Computed values

Task: estimate the PET-OMAD-S (machine-learned potential) result for tetragonal ordered Hf0.5Zr0.5Mo (space group P4/mmm).
Answer: mean atomic volume 17.8 Å³/atom

Task: estimate the PET-OMat-S (machine-learned potential) result for HfPt2Ag (space group P4/mmm).
Answer: mean atomic volume 17.3 Å³/atom